Simulation summary

r2SCAN+rVV10 on rescaled rev-vdW-DF2 geometries gives substitutional Ti at the Si site 5.4 Å below the Sc-terminated ScSi(010) surface (axes c < a < b) (remark: the same calculation in rev-vdW-DF2 missed its lab check on pure metals; run without spin, though it may be magnetic) an E_sub (Ti replacing Si, solid Ti and Si as references) of 3.32 eV.
BEEF-vdW on rescaled rev-vdW-DF2 geometries predicts that a single tantalum atom substituted into the iridium lattice 2.2 Å beneath the (111) face (remark: the same calculation in rev-vdW-DF2 missed its lab check on pure metals) has an E_sub (Ta replacing Ir, solid Ta and Ir as references) of -2.84 eV and a segregation energy E_seg with respect to the same type of site at a depth of 4.4 Å (negative if this site is favoured) of -0.62 eV.
BEEF-vdW on rescaled rev-vdW-DF2 geometries predicts that a single F-for-Mo substitution in the uppermost atomic plane of Mo(110) (F relaxes off the site) (remark: the same calculation in rev-vdW-DF2 missed its lab check on pure metals; metastable, as the impurity lies lower away from the site) has a substitution energy ΔE_sub (F source: HF gas minus 0.5 H2, Mo sink: solid Mo) of -0.20 eV and a segregation energy E_seg with respect to the same type of site at a depth of 4.4 Å (negative if this site is favoured) of -4.03 eV.
rev-vdW-DF2 predicts that the NiSi(010) slab with one Ru atom substituted at the Ni site 1.6 Å below its Ni/Si-terminated surface (axes b < a < c) (remark: this method missed its lab check on pure metals) has an E_f(Ru_Ni) vs. solid Ru and FM bulk Ni of 0.11 eV and a segregation energy E_seg with respect to the same type of site at a depth of 5.0 Å (negative if this site is favoured) of -0.02 eV.
RPBE on rescaled rev-vdW-DF2 geometries gives Cl substituting for one Ru atom 0.8 Å beneath the stepped Ru(10-15) surface (off-site relaxation of Cl) (remark: the same calculation in rev-vdW-DF2 missed its lab check on pure metals; metastable, as the impurity lies lower away from the site) a substitution energy ΔE_sub (Cl source: HCl gas minus 0.5 H2, Ru sink: solid Ru) of 0.50 eV and a segregation energy E_seg with respect to the same type of site at a depth of 3.9 Å (negative if this site is favoured) of -4.26 eV.
r2SCAN+rVV10 on rescaled rev-vdW-DF2 geometries predicts that Ru_Sc in Al3Sc(111) (Al/Sc-terminated, site depth 4.9 Å) (remark: the same calculation in rev-vdW-DF2 missed its lab check on pure metals) has an E_sub (Ru replacing Sc, solid Ru and Sc as references) of 1.65 eV.
r2SCAN+rVV10 on rescaled rev-vdW-DF2 geometries predicts that Pt in place of one Al atom in the top plane of the Al/Ir-terminated IrAl(110) surface (remark: the same calculation in rev-vdW-DF2 missed its lab check on pure metals) has an E_sub (Pt replacing Al, solid Pt and Al as references) of 2.44 eV and a segregation energy E_seg with respect to the same type of site at a depth of 4.4 Å (negative if this site is favoured) of -1.42 eV.
rev-vdW-DF2 predicts that one indium atom incorporated in gamma-phase TiAl at the aluminum lattice site 2.7 Å below the (110) surface terminated by aluminum (indices of the four-atom cell) (remark: this method missed its lab check on pure metals) has an In-on-Al defect formation energy E_f (chemical potentials: gas-phase InH3 − 3/2 H2 for In, elemental solid for Al) of -1.53 eV and a segregation energy E_seg with respect to the same type of site at a depth of 5.5 Å (negative if this site is favoured) of -0.02 eV.